Computed values

At the r2SCAN+D3(BJ) level, NbZr2Se2Te4 (P3m1) shows an E_f of -1.0 eV per atom. At the r²SCAN level, La2YSbAs (Pmc21) shows a density of states within about 0.2 eV of the Fermi energy of 0.921 states/eV per atom. According to HSEsol, MoTaC2 (P-6m2) (remark: without LO-TO splitting) has a highest optical phonon frequency at Γ of 759 cm^-1. At the PET-OMAD-S (machine-learned potential) level, BaAgSn6 (P4/mmm) shows a Hill shear modulus of 4.14 GPa, a polycrystalline Young's modulus (Hill) of 12.02 GPa, a C11 of 48.43 GPa, a C12 of 40.65 GPa, a C13 of 37.70 GPa and a C33 of 53.82 GPa. According to MVS, SnZn2PbSe4 (Pmmm) (lattice parameters set to PbZn2SnS4 values) has a density of states within about 0.2 eV of the Fermi energy of 0.179 states/eV per atom. At the SevenNet-l3i5 (machine-learned potential) level, Sn6Ge7Pb3 (Pm) shows an E_f of 0.1 eV per atom. At the GGA-PBEsol level, NiCoV2Si2 (P-4m2) (+1% biaxial strain in (001), no Poisson relaxation) shows a density of states within about 0.2 eV of the Fermi energy of 1.088 states/eV per atom, a largest atomic spin magnetic moment of 0.237 μ_B, a strain energy of 3.455 meV/atom and a mean biaxial stress (tension positive) of 4.256 GPa. According to PET-OMat-S (machine-learned potential), Ni3Pt4Cr (I4/mmm) (uniaxially strained by -3.6% along [001]) has a strain energy of 8.128 meV/atom and a uniaxial stress (tension positive) of -5.034 GPa. According to r2SCAN+D3(BJ), C20H18F2N2O4 (P-1) (at 0.5 GPa) (remark: without LO-TO splitting) has a highest optical phonon frequency at Γ of 3262 cm^-1. At the GGA-PBEsol level, Co2Ti5 (C2/c) (uniaxially strained by +1% along [010]) shows a strain energy of 0.513 meV/atom and a uniaxial stress (tension positive) of 0.807 GPa. At the r²SCAN level, AgYHfMg (P4mm) shows a density of states within about 0.2 eV of the Fermi energy of 1.061 states/eV per atom and an average band velocity magnitude at EF of 2.790 10⁵ m/s. According to LDA, Sr4Ga3Si (Pmm2) has a computed electronic band gap of 0.0 eV. At the PET-MAD-S 1.6 (machine-learned potential) level, PbBaAs (P21/m) shows a volume per atom of 34 A^3/atom. According to GGA-PBEsol, Nb2Na2Se3O (P3m1) (remark: doubtful) has a static dielectric constant κ of 15. At the r²SCAN level, Al2CaTe4 (P-42m) shows a C11 of 38.39 GPa, a C12 of 34.22 GPa, a C13 of 18.18 GPa, a C33 of 38.95 GPa and a C44 of 0.08 GPa. At the PET-OMat-S (machine-learned potential) level, Sc3GeN (Pm-3m) shows an E_f of -1.2 eV per atom. According to HSE, CuNiCo2 (P21/m) (uniaxially strained by +3% along [100]) (remark: doubtful: the run may have ended in a false, metastable or unconverged electronic or spin state) has a total magnetic moment per atom of 1.2 μB/atom. At the GGA-PBEsol level, RuNi3Cu3 (I4mm) shows a total magnetic moment per atom of 0.2 μB/atom. At the BLYP level, MoRu3 (Pmm2) (+2% uniaxial strain along [010], other dimensions held) shows a density of states within about 0.2 eV of the Fermi energy of 0.961 states/eV per atom and an average band velocity magnitude at EF of 4.526 10⁵ m/s. According to PET-OMAD-S+D3(BJ) (machine-learned potential), MgCaSrPAs (Cmc21) (+3.6% biaxial strain in (100), no Poisson relaxation) has a strain energy of 18.21 meV/atom and a mean biaxial stress (tension positive) of 3.148 GPa. At the PET-OMAD-S (machine-learned potential) level, ZnHg2Sb2 (P3m1) (+1% equibiaxial strain in (0001)) shows a volume per atom of 25 A^3/atom. According to r2SCAN+rVV10, Co4TiZrSc2 (P4/mmm) (remark: doubtful) has a density of states within about 0.2 eV of the Fermi energy of 0.385 states/eV per atom, a spin polarisation near the Fermi level of 58.45 % and a largest atomic spin magnetic moment of 1.254 μ_B. According to GGA-PBEsol, Mg4Ca3Sr (P4/mmm) (remark: without LO-TO splitting) has a highest optical phonon frequency at Γ of 198 cm^-1. At the PET-OMat-S (machine-learned potential) level, Re2Y2CSi2 (C2/m) shows a volume per atom of 17 A^3/atom. According to GGA-PBEsol, W5AlTa4 (P4/mmm) has a lowest optical phonon frequency at Γ (imaginary shown as negative) of 47.89 cm^-1. At the r2SCAN+rVV10 level, Cd3BaO4 (Cmmm) (lattice parameters set to BaSr3O4 values) shows a density of states within about 0.2 eV of the Fermi energy of 0.200 states/eV per atom. According to r²SCAN, V2Ba3O7 (I4/mmm) (AFM, alternating (110) planes) has a density of states within about 0.4 eV of the Fermi energy of 0.388 states/eV per atom, a largest atomic spin magnetic moment of 0.762 μ_B and an energy difference E − EFM (reference initialized as FM) of 111.6 meV per V atom. At the GGA-PBEsol level, YLa3Mg2O8 (Amm2) shows a median optical transition energy of 7.861 eV. At the GGA-PBEsol level, NiBaGe3 (I4mm) shows an E_f of -0.5 eV per atom. At the SG4 level, Pb2SnMg3As3Sb3 (Cm) shows an E_f of 0.0 eV per atom. At the r²SCAN level, Y4SiO8 (C2/m) shows a me* of 0.57 m_0. At the rVV10 level, beta-InSe (uniaxially strained by -2% along [0001]) shows a strain energy of 1.459 meV/atom and a uniaxial stress (tension positive) of -0.792 GPa.